Simulation summary

monoclinic C9H13ClN2O6 (P21) / r²SCAN+rVV10 / energy spacing of the two uppermost valence bands 0.00 eV
triclinic C10H10N4 (P-1) / r²SCAN+rVV10 / energy spacing of the two uppermost valence bands 0.48 eV